First-principles data

| crystal | symmetry | case | functional | remark | result |
|---|---|---|---|---|---|
| Sr₂AuP | R3̄m | - | r2SCAN+rVV10 | - | shear modulus 21 GPa; Young's modulus 52 GPa |
| Nb₅Ga₄ (112̄1) surface | P6₃/mcm | - | r2SCAN | - | surface energy 2.23 J/m2 |
| Ta2NbAu2 | I4/mmm | - | r2SCAN | - | shear modulus 70 GPa; Young's modulus 188 GPa |
| Lu8Y7CrO24 | P-3m1 | - | r2SCAN0 | - | formation energy -3.71 eV/atom |
| AgRu(SO4)2 | C2/m | - | r2SCAN | - | shear modulus 27 GPa; Young's modulus 70 GPa |
| LiCu3 | I4/mmm | (112) surface | r2SCAN | - | surface energy 1.22 J/m2 |
| Ca4ZrTi3Si4O20 | P-1 | - | HSE06 | - | calculated band gap with spin-orbit coupling 4.85 eV |
| Hf₄Co₂In₅ | Pbam | - | r2SCAN | - | shear modulus 56 GPa; Young's modulus 143 GPa |
| Sr4Ta6O19 | I23 | (100) surface | band alignment (HSE06, as a correction to r2SCAN+rVV10) | about 0.6 eV less on a face of like energy | limiting barrier from rutile TiO2 by HSE06 -0.32 eV; barrier for holes from rutile TiO2 by HSE06 -0.32 eV |
| strontium metaniobate (310) surface | Pbcn | - | r2SCAN | - | surface energy 1.00 J/m2 |
| Ca2Co3O8 | C2/m | - | r2SCAN | - | elongation of the equilibrium shape 1.16; flatness of the equilibrium shape 1.112; share of the equilibrium shape on its main form of face 32 %; mean surface energy of the equilibrium shape 1.02 J/m²; formation energy of a 5 nm particle -1.758 eV per atom; sphericity of the equilibrium shape 0.92 |
| BiPtSe (110) surface | P2₁3 | - | RPBE | - | work function 4.70 eV |
| LiEu2Hg | P4/mmm | - | r2SCAN+rVV10 | - | formation energy -0.32 eV/atom |
| Sc3Zr2Sb3 | P63/mcm | - | r2SCAN | - | density 6.20 g/cm³; energy above competing phases -4 meV/atom; cohesive energy 4.81 eV/atom; states at Fermi level 0.52 per eV per atom |
| Cd₅TeS₄ | I4̄ | - | a search for surface states (r2SCAN) | may differ on a face or cut of like energy | calculated part of the gap that surface states fill 0.00 eV; calculated reach of filled surface states into the gap 0.00 eV; calculated reach of empty surface states into the gap 0.00 eV |
| SrSn2Br6 | C2/m | atoms: as cut | DD-RSH-CAM | - | calculated band gap by DD-RSH-CAM 4.25 eV |
| BaTm₂O₄ | Cmcm | K substituting for Ba | r2SCAN, against HSE06's band edges | 4f levels left out | defect's acceptor level, above the valence-band top 1.12 eV; defect's deepest level, from the nearer band edge 1.12 eV |
| Mg₂Rh₄GaGe | P4/mmm | - | r2SCAN | - | formation energy -0.71 eV/atom |
| Fe₄Ti₂O₉ | Cc | - | HSE06 | - | calculated least direct gap 1.14 eV |
| Pb₂S₅ | P1 | - | r2SCAN+rVV10 | - | formation energy -0.29 eV/atom |
| La₃FeBr₃ | P2₁/m | - | r2SCAN+rVV10 | - | net magnetic moment 0.00 μB/atom |
| La₂₄In₇BO₄₈ | Cm | - | r2SCANh | - | net magnetic moment 0.00 μB/atom |
| Sr2PdCu | P21/m | - | r2SCAN+rVV10 | - | net magnetic moment 0.00 μB/atom |
| Cu₂₄Al₇Ge | Imm2 | - | r2SCAN | - | volume 12.1 Å³/atom |